Simulation summary

Fe_5/β-Si3N4(10-10) with surface NH2 and NH densities of 4.5 and 4.5 nm⁻², respectively, most stable cluster geometry obtained, surface reaction not included; r2SCAN+rVV10 (remark: this method missed its lab check; may include a change of the surface itself; rests on an intact structure that is metastable against reacting with the surface); binding energy per atom against isolated adatoms (positive if bound) 1.51 eV